According to PBE+D3, a neutral Sn vacancy in a sheet of Sb2SnTe4 (28 atoms per supercell) has a work function φ of 4.86 eV.
At the PBEsol level, the (11-20) facet of trigonal NiSeTe (P3m1, #156) (thickness t = 5.6 Å) shows a work function φ of 4.94 eV.
According to WC, the (010) surface of MnP-type PtGe (Pnma) (5.6 Å film) has a work function φ of 4.67 eV.
At the PBEsol level, the (100) facet of orthorhombic intermetallic TaWMo (Fmm2, #42) (thickness t = 4.8 Å) shows a work function φ of 4.11 eV.
According to RPBE, a slab model of the (001) surface of hafnium carbide HfC (thickness ~9 Å, Ta replacing the outermost Hf atoms) (remark: doubtful) has a work function φ of 3.44 eV.
According to PBE, the (100) surface of TiW4 (C2/m) (19.2 Å film) has a work function φ of 4.45 eV.
At the r2SCAN level, the (100) facet of tetragonal ClFeO3Sr2 (P4/nmm, #129) (thickness t = 9.7 Å) (remark: not the ground state) shows a work function φ of 3.06 eV.
At the r2SCAN level, the (11-20) facet of trigonal intermetallic Pd2AgSn2 (P3m1, #156) (thickness t = 8.9 Å) shows a work function φ of 4.58 eV.
According to r2SCAN+rVV10, a two-dimensional crystal of CdI2-type Br2Fe (2 ML) has a work function φ of 5.26 eV.
According to PBE, the (001) facet of cubic Te (Pm-3m, #221) (thickness t = 12.8 Å) has a work function φ of 4.73 eV. As measured, Te (P3121) has a work function of 4.7 eV (polycrystal, preferred literature value).
According to PBE, the (110) facet of tetragonal indium lead telluride InPbTe2 (P4/mmm, #123) (thickness t = 12.6 Å) has a work function φ of 4.27 eV.
According to PBEsol, the (001) facet of cubic Fe (Fm-3m, #225) (thickness t = 10.3 Å) (remark: doubtful) has a work function φ of 5.07 eV. As measured, Fe (Im-3m) has a work function of 4.4 eV ((001) face, approximate value).
According to PBE, the (001) facet of B20 CoSi (P213, #198) (thickness t = 6.7 Å) has a work function φ of 4.57 eV. As measured, CoSi (P213) has a work function of 4.87 eV (polycrystal).
According to PBEsol, the (010) facet of monoclinic Co4GeSi (P21/m, #11) (thickness t = 5.6 Å) has a work function φ of 4.90 eV.
According to PBE, the (001) facet of orthorhombic zirconium tantalum carbide ZrTa2C3 (Immm, #71) (thickness t = 9.6 Å) has a work function φ of 4.31 eV.
According to r2SCAN, the (11-20) facet of rhombohedral intermetallic NiFe (R-3m, #166) (thickness t = 7.6 Å) has a work function φ of 4.18 eV.
According to LDA, the (110) facet of β-AlCo (thickness t = 14.1 Å) has a work function φ of 5.11 eV.
At the r2SCAN+rVV10 level, the (001) surface of B20 NiSi (P213) (13.4 Å film) shows a work function φ of 4.80 eV. In experiments on NiSi (Pnma), the work function is 4.84 eV (approximate value).
According to PBEsol, the (11-20) surface of AlB2-type YB2 (P6/mmm) (8.2 Å film) has a work function φ of 3.08 eV.
According to vdW-DF2, the (11-20) facet of hexagonal lanthanum scandium germanide La3ScGe3 (P-6m2, #187) (thickness t = 7.0 Å) has a work function φ of 3.24 eV.
According to PBEsol, the (110) facet of tetragonal GeMoSi (I4mm, #107) (thickness t = 6.9 Å) has a work function φ of 4.28 eV.
At the revPBE level, an As atom occupying a S lattice site in a sheet of zirconium sulfide ZrS2 (doped with 4.17% arsenic, biaxially strained in-plane by +1%) shows a work function φ of 6.16 eV.
At the PBE level, the (11-20) facet of Bh-ordered CoPt (thickness t = 8.0 Å) shows a work function φ of 4.66 eV.
According to rev-vdW-DF2, a two-dimensional crystal of rhombohedral InSbSeTe2 (R3m, #160) (3 ML) (remark: doubtful) has a work function φ of 4.53 eV.
According to PBEsol, the (101) facet of tetragonal titanium antimonide TiSb2 (I4/mcm, #140) (thickness t = 6.5 Å) has a work function φ of 4.38 eV.
At the PBEsol level, the (100) surface of FeTeS (Pmn21) (9.0 Å film) (remark: doubtful) shows a work function φ of 4.89 eV.
According to PBEsol, the (110) facet of tetragonal intermetallic Hf2VRh (P4/mmm, #123) (thickness t = 6.8 Å) has a work function φ of 4.33 eV.
According to PBEsol, the (11-20) facet of trigonal intermetallic CoPdNi (P3m1, #156) (thickness t = 5.2 Å) has a work function φ of 4.63 eV.
At the PBEsol level, the (111) facet of L12 Fe3Ge (thickness t = 4.1 Å) shows a work function φ of 4.82 eV.
According to PBEsol, the (010) facet of orthorhombic GeNi (Pnma, #62) (thickness t = 5.1 Å) has a work function φ of 4.56 eV.
According to r2SCAN, the (100) facet of orthorhombic cobalt gold silicide CoAuSi2 (Pmn21, #31) (thickness t = 5.2 Å) has a work function φ of 4.68 eV.
At the PBE level, a slab model of the (001) surface of strontium manganese oxide Sr2MnO4 (with a thickness of about 12 Å) (remark: not the ground state; doubtful) shows a work function φ of 3.32 eV.